| formula | space group | system | theory | remark | result |
|---|---|---|---|---|---|
| Sn2GeSiO8 | Cmm2 | - | rigid-ion Morse (force field) | - | volume 10 Å3/atom |
| TiSnSe4 | P-3m1 | +1.5% biaxial strain in the (0001) plane | PBE+D3(BJ) | - | volume 24 Å3/atom |
| EuTiO3 | Pm-3m | at 12 GPa | PBEsol | - | maximum local spin moment 6.483 μB |
| InS | - | two-dimensional crystal, on the lattice of InSe | PBE | without LO-TO splitting | top zone-centre optical mode 252 cm^-1 |